Computed values

HSE06 defect energies with mass action gives WSe2 with 40% WS2, doped with 10^20.7 cm⁻³ Nb, grown at 1100 °C with anion share 0.6 a decimal logarithm of the hole number density per cubic centimetre of 20.70 and a dopant supersaturation of -0.102 eV.

Our DFT code (r²SCAN) predicts that SnSe (dopant: Li, doping density: 10^20.3/cm³, growth: 700 °C at anion share 1) has a decimal logarithm of the hole number density per cubic centimetre of 20.50, an EA − EV of 0.000865 eV, a log10 of the compensating charge density in cm⁻³ of 16.24, a log₁₀(solubility/cm⁻³) of 20.42 and a dopant supersaturation of -0.0379 eV.

HSE (33% exact exchange) defect energies in mass action gives InAs:Be (47% GaAs, [Be] = 10^19.15 cm⁻³, growth temperature 900 °C, anion share 0.58) a decimal logarithm of the hole number density per cubic centimetre of 19.15, a log10 of the compensating charge density in cm⁻³ of 15.37 and a dopant supersaturation of -0.164 eV.

Our DFT code (r²SCAN) predicts that SnO (dopant: Na, doping density: 10^19.3/cm³, growth: 650 °C at anion share 1) has a decimal logarithm of the hole number density per cubic centimetre of 19.47, a log10 of the compensating charge density in cm⁻³ of 13.27, a log₁₀(solubility/cm⁻³) of 20.04 and a dopant supersaturation of -0.226 eV.

VASP (PBEsol with hybrid band edges) gives 850 °C-grown Ge with 10^19.9/cm³ Ga doping a decimal logarithm of the hole number density per cubic centimetre of 19.90, a log10 of the compensating charge density in cm⁻³ of 12.66, a log₁₀(solubility/cm⁻³) of 20.63 and a dopant supersaturation of -0.475 eV.

Our DFT code (r²SCAN) predicts that SnS (dopant: K, doping density: 10^19.25/cm³, growth: 250 °C at anion share 1) has a decimal logarithm of the hole number density per cubic centimetre of 19.39 and a dopant supersaturation of 0.165 eV.

VASP (PBEsol with hybrid band edges) predicts that 4H-SiC, doped with 10^17.2 cm⁻³ Al, grown at 1400 °C with anion share 1 and 10^−1 bar of hydrogen, annealed at 1200 °C (remark: hydrogen from H2 or its compound with the anion, whichever gives it the lower chemical potential) has a decimal logarithm of the hole number density per cubic centimetre of 15.38 and a dopant supersaturation of -1.13 eV.

VASP (PBEsol) gives ZnTe (dopant: P, doping density: 10^19/cm³, growth: 1000 °C at anion share 0.1) a decimal logarithm of the hole number density per cubic centimetre of 19.02, a log10 of the compensating charge density in cm⁻³ of 14.93, a log₁₀(solubility/cm⁻³) of 20.41 and a dopant supersaturation of -0.759 eV.

VASP (PBEsol) gives CuInSe2 grown at 450 °C (anion share 0.8, Cu share 0.5) with Zn at a doping level of 10^15.7 cm⁻³ a decimal logarithm of the hole number density per cubic centimetre of 20.55, a log10 of the compensating charge density in cm⁻³ of 18.21 and a dopant supersaturation of -0.770 eV.

HSE06 defect energies with mass action gives WS2 (dopant: Nb, doping density: 10^20.67/cm³, growth: 1100 °C at anion share 0.9) a decimal logarithm of the hole number density per cubic centimetre of 20.67 and a dopant supersaturation of -0.0128 eV.

VASP (PBEsol with hybrid band edges) gives WSe2 (dopant: Ta, doping density: 10^18/cm³, growth: 600 °C at anion share 0.7) a decimal logarithm of the hole number density per cubic centimetre of 17.27 and a dopant supersaturation of -0.804 eV.

VASP (PBEsol with hybrid band edges) gives tantalum-doped WSe2 containing 30 mol% WS2, with a dopant concentration of 10^20.7 cm⁻³, after growth in 10^−4 bar of hydrogen at 900 °C and anion share 0.7 followed by annealing at 550 °C (remark: hydrogen from H2 or its compound with the anion, whichever gives it the lower chemical potential) a decimal logarithm of the hole number density per cubic centimetre of 20.70, a log₁₀(solubility/cm⁻³) of 20.57 and a dopant supersaturation of 0.0778 eV.